rhombohedral Ge1 Hg1 Te2 in R-3m, rhombohedral; PET-MAD-S 1.6 (machine-learned potential); bulk modulus B 49 GPa